Calculated properties

When vanadium tetrasulfide (11-1) covered by magnesium antimonide (0001) is calculated with r²SCAN+rVV10, the ideal work of separation is 0.40 J m⁻², the d_min (film–substrate) is 2.68 Å and the interface dipole potential step ΔV is 0.17 eV.

When crystalline Ta3YN4 on an amorphous alumina substrate is calculated with DFT (r2SCAN) (remark: a learned potential made the glass; this method failed its lab check), the effective workfunction Φ_eff is 3.474 eV.

We ran DFT (r2SCAN) on Sn_In substitutional defect at the interface between TiN(001) and InP(001) (0.72×10¹⁴ per cm²) (remark: the reference site may not be converged; an idealized interface; this method failed its lab check on Si and Ge) and found that its energy of segregation to the interface from within InP is -0.43 eV.

We ran r²SCAN+rVV10 on RuGa2(010) covered by thorium disulfide (001) and found that its ideal work of separation is 1.46 J m⁻², its d_min (film–substrate) is 2.35 Å and its interface dipole potential step ΔV is -1.15 eV.

We ran r²SCAN+rVV10 with HSE06 band edges on yttrium disilicate (010) on top of silver indium oxide (01-12) and found that its valence band offset Ev(Y2Si2O7) − Ev(AgInO2) is -0.92 eV and its conduction band offset Ec(Y2Si2O7) − Ec(AgInO2) is 4.08 eV.

When zinc selenide (001) covered by calcium is calculated with r²SCAN with HSE06 band edges (remark: this method failed a lab check: a barrier's change between two contacts on one III–V crystal; this method failed a lab check: a barrier's change between two nitrides or other such compounds on Si or Ge), the φBn is -0.23 eV and the φBp is 2.53 eV.

When titanium aluminide (101)/tetragonal zirconia-type hafnium oxide (101) is calculated with r²SCAN+rVV10, the interfacial spacing d is 1.17 Å.

When interfacial Zn occupying Ga or In lattice sites in the In0.25Ga0.75N/GaN(0001) heterostructure (2.85×10¹⁴ per cm²) is calculated with DFT (r2SCAN), the energy difference ΔE (Ga site in the bulk-like region of GaN minus main interfacial site) is 0.09 eV, the E(Ga site, 5th atomic layer of GaN) − E(main interface site) is 0.09 eV, the relative energy ΔE at the substitutional Ga site in the third atomic layer of GaN (main interface site taken as zero) is 0.07 eV, the relative energy when substituting for Ga in the first GaN atomic layer (main interface site = 0) is 0.02 eV, the energy at the In site in the second atomic layer of In0.25Ga0.75N relative to the main interface site is 0.03 eV and the energy at the Ga site in the second atomic layer of In0.25Ga0.75N relative to the main interface site is 0.00 eV.